DFT results

formula; symmetry; functional; remark; electron band mass [m_e]
rhombohedral Ca2LaNbO6; #146; r2SCAN+rVV10; doubtful; 2.81
Au3CuCl4; I-42m; hybrid DFT (HSE06); -; 0.23
trigonal PbCdSnS3; #156; MS2; doubtful; 0.27
hexagonal SrMgNI; #187; TASK; -; 0.28